Calculated properties

Calculations on the gas-phase abstraction Rh(MeCp)(chd) + Br → Rh(cyclo[C(CH2)CHCHCHCH])(chd) + HBr (chd: 1,3-cyclohexadiene) with ωB97X-D3(BJ) yield a Hirshfeld charge on the Rh in the first product of 0.33 e, a Br-H distance (new bond in the second product) of 1.42 Å, a Br-H Mayer bond order (new bond in the second product) of 0.99 and a Hirshfeld charge on the Br in the second product of -0.10 e.

Calculations on 2H-MoSe2 (P63/mmc) with Cl on 1.56% of the Se sites (5.0×10²⁰ cm⁻³) (bulk layered crystal, periodic array of neutral dopants, at the undoped r2SCAN+rVV10 lattice, site symmetry 3m, no spin-orbit coupling) with LAK on r2SCAN+rVV10 geometries (remark: not checked against measurements; another form is close in energy, and other methods may prefer it) yield a spectral weight kept by the unfolded band (at the Fermi surface) of 58 %, a share of the band on Cl (at the Fermi surface) of 2.8 % and a share of the band on the replaced atom before doping (at the Fermi surface) of 0.3 %.

Calculations on an In dangling bond (backed by two P and one O) with added OH near the interface of HfO2 on In-terminated InP(001) (1.0 Å deep in InP, measured from interface 2, its cation-terminated (001) bottom face adjoining HfO₂) with r²SCAN (remark: one site in one model; the passivant also bonds to other atoms; its depth differs with its charge; this method missed its lab check) yield a O-H bond length (charge state 0) of 0.965 Å, a harmonic O-H stretch wavenumber (charge state 0) of 3750 cm-1, an anharmonic O-H stretch wavenumber (charge state 0) of 3573 cm-1, a harmonic O-D stretch wavenumber (charge state 0) of 2730 cm-1 and an anharmonic O-D stretch wavenumber (charge state 0) of 2636 cm-1.

With HSE06-D3(BJ)//r2SCAN+rVV10, we obtain for the ligand transfer F* + BCl3 → Cl* + BFCl2, which hands Cl to a top Al atom (originally bonded to 3 N and 3 F) on AlN(0001), with three F for every four top Al atoms (1.33 nm² cell) (remark: r2SCAN+rVV10 missed its lab check on barriers; a higher saddle may lie on the way; the polar slab has an unscreened field) an activation barrier (from the adsorbed state) of 0.59 eV, a transition-state energy (relative to the separated reactants) of -1.77 eV and a reverse barrier (from the adsorbed products) of 0.73 eV.

With PBEsol ΔSCF on r2SCAN+rVV10 geometries, we obtain for an F atom (bonded to C; F-C 1.31 Å; one of 2 alike) of intact adsorbed hexafluorobutadiene on bare monoclinic-phase ZrO₂ (1̄11) substrate (0.75 nm⁻² coverage) (remark: its lab check passed, but had no case like this; at best metastable, as a reacted form is lower) a core-level F 1s binding energy (from the vacuum level of the adsorbate-free surface, calibrated to one measured line) of 693.28 eV.

Calculations on the band of the O-H stretch of hydrogen-bonded OH bonded to Si (one mode per cell) at the reacting site after the step O-HfCl3* + iPrOH → O-HfCl2(OiPr)* + HCl (earlier: HfCl4 binds at O-H and loses Cl as HCl) on low-cristobalite SiO₂(101) (single-silanol coverage: 4.9 nm⁻²) (cell area 1.6 nm²) with GGA-PBEsol (remark: such values missed their lab check in r2SCAN+rVV10; another conformer than in r2SCAN+rVV10; the product may have lower forms) yield a harmonic wavenumber of 3386 cm-1.

With HSE06 ΔSCF on r2SCAN+rVV10 geometries, we obtain for a C atom (bonded to 2 C and N) of intact adsorbed aniline on non-crystalline Ta₂O₅ carrying 4.7 OH per nm² of surface (0.79 nm⁻² coverage) (remark: its lab check passed, but had no case like this; one small patch, and a learned potential made the glass; the surface is metastable, as it has a lower form) a core-level C 1s binding energy (from the vacuum level of the adsorbate-free surface, calibrated to one measured line) of 290.79 eV.

With r2SCAN ΔSCF on r2SCAN+rVV10 geometries, we obtain for a C atom (bonded to H and 2 C; one of 3 alike) of intact adsorbed pyridine on clean In₀.₅Ga₀.₅As(110) (0.69 nm⁻² coverage) (remark: not checked against measurements; the alloy is an ordered stand-in) an initial-state part of the C 1s shift (relative to C bonded to H and 2 C in gaseous pyridine, a mean over 3 such atoms) of 1.35 eV.

With ωB97M-V/SMD//B3LYP-D4, we obtain for the wet-etch reaction in which aqueous OH⁻ breaks the Ge-Ge bond of germanium modeled as a Ge(OH)₂F-GeH₃ cluster (3 added explicit waters, c(etchant) = 1 mol/L, along the associative path) (remark: this method missed its lab check; ωB97M-V's barriers for Ge and SiGe are far above those from measured etch rates) a gas-phase electronic part of the Gibbs energy barrier at 25 °C of 77.9 kJ/mol, a continuum solvation part of the Gibbs energy barrier at 25 °C of 17.7 kJ/mol, a zero-point part of the Gibbs energy barrier at 25 °C of -6.6 kJ/mol, a thermal enthalpy part of the Gibbs energy barrier at 25 °C of -1.5 kJ/mol and an entropic (-TΔS) part of the Gibbs energy barrier at 25 °C of 2.3 kJ/mol.

With RPBE//rev-vdW-DF2, we obtain for CH₃CHCH* dissociating to CH₃CCH* + H* on Al/Cu-terminated θ-CuAl₂(101) (remark: not checked against measurements) a reaction energy (each species adsorbed separately) of 0.31 eV.

With r2SCAN ΔSCF on r2SCAN+rVV10 geometries, we obtain for a surface Ta atom (bonded to 5 N, and to O of the adsorbate; 0.1 Å below the adsorbate-free surface's top heavy atom; one of 4 alike) beside intact adsorbed RuO4 on bare cubic TaN(100), distorted (coverage 0.65 per nm²) (remark: its lab check passed, but had no case like this; the thin slab distorts; the surface is metastable, as it has a lower form; partly dissociated, with a bond stretched by over 18%; may be in another magnetic state; the slab is probably too thin, so it may be 0.4 eV off; its calibration, in a metal, may not carry over; a bond of the surface opens) a core-level Ta 4f7/2 binding energy (from the Fermi level, calibrated to one measured line) of 24.46 eV.

Calculations on the band of the skeletal bend at C bonded to As and three C (mixed with the C-As stretch of AsH bonded to Al and C; bend of AsH bonded to Al and C; the higher in wavenumber of 2 such; one mode per cell) at the reacting site after the step AsH2C(CH3)3(g) → AsHC(CH3)3* + H* (at two bonded surface atoms (bare Al and bare As)) on adsorbate-free AlAs(110) (cell area 1.4 nm²) with r2SCAN+rVV10 (remark: the product may have lower forms) yield a harmonic wavenumber of 524 cm-1 and a harmonic wavenumber with D in place of H of 451 cm-1.

With HSE, we obtain for vacancy-mediated W diffusion on the Ge sublattice in tetragonal GeO₂ (path: the lowest for long-range travel along one line, charge -2) (remark: not checked against measurements) a migration barrier of 4.63 eV, a migration volume (positive if pressure raises the barrier) of 7.7 Å³, a slope of the migration barrier with tensile biaxial strain in the (001) plane of -143 meV/% and a slope of the migration barrier with tensile strain under uniaxial stress along [100] of -39 meV/%.

With PBEsol ΔSCF on HSE06 geometries, we obtain for an N atom (bonded to 1 H at 1.01 Å and 2 Si at 1.67 to 1.72 Å; 5.7 Å from the defect's centre; 1.5 Å into the amorphous Si3N4 from the interface) at an N vacancy (charge 0; spin moment 1 μB; 1.2 Å into the amorphous Si3N4 from the interface) in a stack of Si₃N₄/Si(111) stack (remark: atoms' shifts narrowly missed their lab check; one small model of the interface) an initial-state part of the N 1s shift (relative to the same atom without the defect) of -0.04 eV and a final-state (screening) part of the N 1s shift (relative to the same atom without the defect) of -0.02 eV.

With ωB97M-V/SMD//B3LYP-D4, we obtain for the aqueous cleavage of the Ge-Ge bond of Ge(OGeH3)2(GeH3)-GeH3 (a cluster model of germanium under its native oxide) by F⁻ (adduct-free direct pathway, 1 M etchant, 3 added explicit waters) (remark: this method missed its lab check; no saddle was found, so a constrained structure stands in for it; in ωB97M-V/SMD it lies below a neighboring minimum, so is no barrier from that side) a Gibbs energy of the second transition state relative to the separated reactants (Ge-O forms, 25 °C) of 105.6 kJ/mol.

With rev-vdW-DF2, we obtain for Mo(N(CH3)2)2 adsorbed on Mo/Si-terminated tetragonal MoSi2(110) a shortest bond from adsorbate Mo to surface Si of 2.35 Å, a shortest bond from adsorbate Mo to surface Mo of 2.91 Å, a shortest bond from adsorbate N to surface Mo of 2.23 Å, a Mo-N bond length within the adsorbate of 2.14 Å and a C-N bond length within the adsorbate of 1.47 Å.